First-principles data

Within r2SCAN+rVV10, the reaction C2H3O* → CH3* + CO* at a full inhibitor layer of acetic acid (bound by AcOH → C2H3O* + O* + ½ H2; 3.9 per nm²) on Mo (110), bare (simulation cell cross-section 1.54 nm²) is found to have a Bader charge of the reacting Mo atom at the transition state of 0.72 e.